First-principles data

formula & symmetry & system & functional & remark & result \\
\hline
PdNi$_{2}$Si$_{4}$(10-11) surface & R-3m, No. 166 & film 12.6 angstroms in thickness & vdW-DF-cx & - & electronic DOS in a window of about ±0.2 eV centered on the Fermi energy 0.373 states/eV per atom \\
Fe$_{3}$Sn & Fm-3m, No. 225 & - & MACE-MPA-0 (machine-learned potential) & - & bulk elastic modulus 161 GPa \\
tricopper silicide & Pmmn, No. 59 & - & r2SCAN meta-GGA & - & lattice parameter along the a axis 4.080 Å; lattice parameter b 5.132 Å; lattice parameter c 4.446 Å \\
HgZn3O4 & Pmn21 & Se substituting for O (site 2 of 3), 1 in 16 & DFT (PBEsol) & - & energy of substitution 1.81 eV \\
Pt$_{5}$Au & P4/mmm, No. 123 & point defect $\mathrm{Ni_{Pt}}$ (site 3 of 3), 1 out of 20 & HSE06 hybrid DFT & doubtful & energy of substitution -1.53 eV \\
TiVO$_{4}$(110) surface & C222$_{1}$, No. 20 & film 13.8 angstroms in thickness & WC & - & total magnetic moment per atom 0.16 Bohr magnetons per atom \\
Ba$_{2}$Ti$_{3}$Se$_{8}$ & C2/m, No. 12 & - & r2SCAN meta-GGA & - & volume 28.5 Å^3/atom \\
Ti$_{5}$V$_{8}$ & R-3m, No. 166 & neutral point defect $\mathrm{O_{i}}$, supercell size: 52 atoms & HSE06 hybrid DFT & - & electronic DOS in a window of about ±0.4 eV centered on the Fermi energy 0.987 states/eV per atom \\